[DFT (r2SCAN)] Ag5HgSbO6 (P-31c): reflectivity (450 nm) = 24 %, reflectivity (550 nm) = 24 %, reflectivity (633 nm) = 23 %, reflectivity (650 nm) = 24 %
[DFT (r2SCAN)] CaFeAl9 (P63/mmc): reflectivity (450 nm) = 67 %, reflectivity (550 nm) = 63 %, reflectivity (633 nm) = 63 %, reflectivity (650 nm) = 63 %
[DFT (r2SCAN)] Zn4AuPt3Ca2 (P-4m2, tetragonal): reflectivity (450 nm) = 57 %, reflectivity (550 nm) = 65 %, reflectivity (633 nm) = 64 %, reflectivity (650 nm) = 64 %
[DFT (r2SCAN)] Ga3Ir4MgSr2 (P-4m2, tetragonal): reflectivity (450 nm) = 53 %, reflectivity (550 nm) = 55 %, reflectivity (633 nm) = 55 %, reflectivity (650 nm) = 55 %
[DFT (r2SCAN)] Al6Ag2Cu (Immm, orthorhombic): reflectivity (450 nm) = 66 %, reflectivity (550 nm) = 42 %, reflectivity (633 nm) = 34 %, reflectivity (650 nm) = 36 %
[DFT (r2SCAN)] BiPd2O4 (I41/a): reflectivity (450 nm) = 28 %, reflectivity (550 nm) = 23 %, reflectivity (633 nm) = 27 %, reflectivity (650 nm) = 27 %
[DFT (r2SCAN)] Co4ZrCaP4 (P4/mmm, tetragonal): reflectivity (450 nm) = 45 %, reflectivity (550 nm) = 44 %, reflectivity (633 nm) = 48 %, reflectivity (650 nm) = 49 %
[DFT (r2SCAN)] Sn4Ag3ScSr2 (P-4m2, tetragonal): reflectivity (450 nm) = 41 %, reflectivity (550 nm) = 47 %, reflectivity (633 nm) = 53 %, reflectivity (650 nm) = 53 %